| Compound | Space group | System | Functional | Result |
|---|---|---|---|---|
| AlGaTe₂ | Cm | - | optB86b-vdW | average volume per atom 31.0 Å³ per atom |
| Al₄O₁₂Si₃ | P-1 | - | HSE06 hybrid DFT | calculated minimum direct band gap 7.33 eV |
| Al₁₄P₈Te₉ | P2₁ | vanadium dopant on an aluminum site | r²SCAN, against HSE06's band edges | donor transition level below the conduction band minimum 1.69 eV; acceptor level above the VBM 1.44 eV; min(E_T − E_V, E_C − E_T) for the deepest defect level 0.46 eV |
| α-quartz-type iron(III) phosphate | P3₁21 | - | r2SCAN meta-GGA | net magnetization 0.00 μB per atom |